DFT results

We ran r²SCAN with HSE06 band edges on vanadium incorporated on the Te sublattice in tetragonal PbTeO3 (remark: further charges may be stable) and found that its unpaired electrons (charge +1) is 0.00 and its unpaired electrons (charge 0) is 1.
We ran r²SCAN with HSE06 band edges on a V_Al center in AlGeO3 [P-31m, No. 162] (in the growth that favours it most) and found that its formation energy with Fermi level in mid gap is 6.52 eV.
We ran HSE06 on a Cd_i center in CdPdF6 [R-3, No. 148] (remark: further charges may be stable) and found that its transition level above valence band (+2/+1) is 2.30 eV, its transition level below conduction band (+2/+1) is 1.78 eV, its transition level above valence band (+1/0) is 3.42 eV and its transition level below conduction band (+1/0) is 0.66 eV.
When a disordered solid solution of WxHf1−xSe2 (x = 0.85) [P6_3/mmc, No. 194] is calculated with r²SCAN+rVV10, the formation energy is -0.68 eV/atom.
When the (001) surface of SrCa2LaTe4 [P2/m] (ending in half a plane of SrCa over 2 Te) is calculated with r²SCAN+rVV10, the outer atoms move out from slab middle (Sr) is -0.13 Å and the outer atoms move out from slab middle (Ca) is -0.39 Å.
When Te on Al's site in ScAlTeO6 [P-31c] is calculated with r²SCAN with HSE06 band edges (remark: further charges may be stable), the emission width at 300 K (electron capture at charge +2) is 0.71 eV.
When a N_Se center in CaYCuTeSe2 [Cmcm, No. 63] (in the growth that favours it most) is calculated with r²SCAN+rVV10 with HSE06 band edges, the formation energy with Fermi level at valence band top (charge 0) is 2.90 eV and the formation energy with Fermi level at valence band top (charge -1) is 2.93 eV.
We ran r2SCAN on the YbRhSn(11-21) surface [P-62m, No. 189] (terminated by 2 Rh over 2 Yb) and found that its work function is 3.67 eV.
When an As_i center in wurtzite GaAs is calculated with r²SCAN with HSE06 band edges, the unpaired electrons (charge +1) is 0.00, the unpaired electrons (charge 0) is 1 and the unpaired electrons (charge -1) is 0.00.
When a Sr_Ag center in KAgO [I4/mmm, No. 139] is calculated with r²SCAN with HSE06 band edges (remark: further charges may be stable), the unpaired electrons (charge +1) is 0.00 and the unpaired electrons (charge 0) is 1.
When the BaPdGe3(100) surface [I4mm, No. 107] (terminated by BaPdGe3 over BaPdGe3) is calculated with r2SCAN, the outer atoms move out from slab middle (Ba) is 0.09 Å and the outer atoms move out from slab middle (Pd) is -0.24 Å.
When a neutral V_O center in KLiWO4·H2O [Pbca, No. 61] (site 8c at 0.14 0.61 0.45, O-rich) is calculated with r2SCAN, the formation energy is 3.68 eV.
When a H_i center in ordered Mg0.5Zn0.5Se [P3m1, No. 156] is calculated with DD-RSH-CAM, the transition level above valence band (+1/-1) is 2.22 eV and the transition level below conduction band (+1/-1) is 1.37 eV.
When CaMn3Br8 [R-3m, No. 166] is calculated with r²SCAN+U+rVV10, the layer net moment is 15 μB per formula unit, the layer thickness between outermost nuclei is 3.09 Å, the layer strain when freed is 0.0 %, the layer spacing in the crystal is 6.28 Å and the shortest contact between layers is 3.86 Å.
When the CaBe2Ge2-type SrPd2Sb2(001) surface (terminated by a half layer of Sr over Sb) is calculated with r2SCAN, the work function is 2.28 eV.
We ran r2SCAN on the (100) surface of Ag2CdSiSe2S2 [C2] (ending in half a plane of Ag over Se, from the bulk band edges) and found that its electron affinity is 4.04 eV.